Calculated properties

| Compound | Space group | Case | Method | Result |
|---|---|---|---|---|
| hexagonal close-packed ruthenium | - | - | r²SCAN | DOS within ~0.2 eV of EF 0.743 states/eV per atom; average vF 7.293 10⁵ m/s |
| ordered Nb₀.₅Ta₀.₅C | R-3m, No. 166 | lattice parameters set to ZrTaC₂ values | LAK | DOS within ~0.2 eV of EF 0.345 states/eV per atom; average vF 7.453 10⁵ m/s |
| chalcopyrite silver gallium telluride | - | - | GLLB-SC | electron effective mass 0.06 m_0 |
| AuIn2 | Fm-3m | -0.8% biaxial strain in the (001) plane | GGA-PBEsol | in-plane ρλ product 11.37 10⁻¹⁶ Ω m²; ρ × λ parallel to the c axis 10.76 10⁻¹⁶ Ω m²; total energy per atom referenced to zero strain 0.184 meV atom⁻¹; mean in-plane stress σ∥ (positive = tensile) -0.419 GPa |